Calculated properties

Calculations on ThCu2Si2 in I4/mmm, No. 139 with r²SCAN yield a mean Bader charge on thorium atoms of 1.78 e, a mean Bader charge on copper atoms of -0.34 e and a mean Bader charge on silicon atoms of -0.56 e. With r2SCAN+rVV10, we obtain for TlAuHfTe3 in P21/m, No. 11 a mean Bader charge on thallium atoms of 0.50 e, a mean Bader charge on gold atoms of -0.37 e, a mean Bader charge on hafnium atoms of 1.83 e and a mean Bader charge on tellurium atoms of -0.66 e. Calculations on Ba2HCl2F in P4/nmm, No. 129 with r²SCAN yield a mean Bader charge on barium atoms of 1.60 e, a mean Bader charge on hydrogen atoms of -0.70 e, a mean Bader charge on chlorine atoms of -0.82 e and a mean Bader charge on fluorine atoms of -0.85 e. With r²SCAN, we obtain for Mg2Ti3O8 in C2/m, No. 12 a mean Bader charge on magnesium atoms of 1.78 e, a mean Bader charge on titanium atoms of 2.31 e and a mean Bader charge on oxygen atoms of -1.31 e. With r²SCAN, we obtain for Y2AgAu in Fm-3m, No. 225 a mean Bader charge on yttrium atoms of 1.67 e, a mean Bader charge on silver atoms of -1.35 e and a mean Bader charge on gold atoms of -1.99 e. With r²SCAN, we obtain for La10Y9S27 in C2/m, No. 12 a mean Bader charge on lanthanum atoms of 1.86 e, a mean Bader charge on yttrium atoms of 2.01 e and a mean Bader charge on sulfur atoms of -1.36 e. Calculations on CeY2Pb7 in Cmmm, No. 65 with r²SCAN yield a mean Bader charge on cerium atoms of 1.33 e, a mean Bader charge on yttrium atoms of 1.53 e and a mean Bader charge on lead atoms of -0.63 e. Calculations on Mg4Zn3Ga4 in P2/m with r²SCAN yield a mean Bader charge on magnesium atoms of 1.53 e, a mean Bader charge on zinc atoms of -0.78 e and a mean Bader charge on gallium atoms of -0.91 e. With r²SCAN, we obtain for KRh2O4 in Pm, No. 6 a mean Bader charge on potassium atoms of 0.87 e, a mean Bader charge on rhodium atoms of 1.47 e and a mean Bader charge on oxygen atoms of -0.95 e. Calculations on La2RuZn in Amm2, No. 38 with r²SCAN yield a mean Bader charge on lanthanum atoms of 1.15 e, a mean Bader charge on ruthenium atoms of -1.50 e and a mean Bader charge on zinc atoms of -0.81 e. With r2SCAN+rVV10, we obtain for RbNiThS3 in Cmcm, No. 63 a mean Bader charge on rubidium atoms of 0.82 e, a mean Bader charge on nickel atoms of 0.47 e, a mean Bader charge on thorium atoms of 2.29 e and a mean Bader charge on sulfur atoms of -1.20 e. With r2SCAN+rVV10, we obtain for TiSnS3 in Pnma, No. 62 a mean Bader charge on titanium atoms of 1.87 e, a mean Bader charge on tin atoms of 1.12 e and a mean Bader charge on sulfur atoms of -1.00 e. With r2SCAN+rVV10, we obtain for KNa2IrCl6 in R3 a mean Bader charge on potassium atoms of 0.85 e, a mean Bader charge on sodium atoms of 0.88 e, a mean Bader charge on iridium atoms of 1.07 e and a mean Bader charge on chlorine atoms of -0.61 e. With r²SCAN, we obtain for TaVO5 in P4/n, No. 85 a mean Bader charge on tantalum atoms of 3.06 e, a mean Bader charge on vanadium atoms of 2.34 e and a mean Bader charge on oxygen atoms of -1.08 e. Calculations on Nb2InC in R-3m, No. 166 with r²SCAN yield a mean Bader charge on niobium atoms of 1.23 e, a mean Bader charge on indium atoms of -0.56 e and a mean Bader charge on carbon atoms of -1.89 e. Calculations on GdMnB4 in Pbam, No. 55 with r²SCAN yield a mean Bader charge on gadolinium atoms of 1.60 e, a mean Bader charge on manganese atoms of 0.71 e and a mean Bader charge on boron atoms of -0.58 e. Calculations on Ba3PdSn3 in C2/m, No. 12 with r²SCAN yield a mean Bader charge on barium atoms of 1.20 e, a mean Bader charge on palladium atoms of -0.93 e and a mean Bader charge on tin atoms of -0.89 e. Calculations on CsCN3O6 in P21/c with r²SCAN yield a mean Bader charge on cesium atoms of 0.94 e, a mean Bader charge on carbon atoms of 1.19 e, a mean Bader charge on nitrogen atoms of 0.31 e and a mean Bader charge on oxygen atoms of -0.51 e. Calculations on Na2PtBr6 in P21/c with r2SCAN+rVV10 yield a mean Bader charge on sodium atoms of 0.89 e, a mean Bader charge on platinum atoms of 0.66 e and a mean Bader charge on bromine atoms of -0.40 e. Calculations on Cs2Mn3Cl8 in C2/m, No. 12 with r2SCAN+U+rVV10 yield a mean Bader charge on cesium atoms of 0.88 e, a mean Bader charge on manganese atoms of 1.46 e and a mean Bader charge on chlorine atoms of -0.77 e. Calculations on PdPtF5 in C2/c, No. 15 with r²SCAN yield a mean Bader charge on palladium atoms of 1.50 e, a mean Bader charge on platinum atoms of 1.37 e and a mean Bader charge on fluorine atoms of -0.57 e. Calculations on LaYSc2 in Amm2, No. 38 with r²SCAN yield a mean Bader charge on lanthanum atoms of 0.08 e and a mean Bader charge on scandium atoms of -0.24 e. Calculations on Cs2HgSiTe4 in I-42m, No. 121 with r2SCAN+rVV10 yield a mean Bader charge on cesium atoms of 0.75 e, a mean Bader charge on mercury atoms of 0.19 e, a mean Bader charge on silicon atoms of 0.87 e and a mean Bader charge on tellurium atoms of -0.64 e. Calculations on SiAs2 in C2/m, No. 12 with r2SCAN+rVV10 yield a mean Bader charge on silicon atoms of 1.03 e and a mean Bader charge on arsenic atoms of -0.51 e.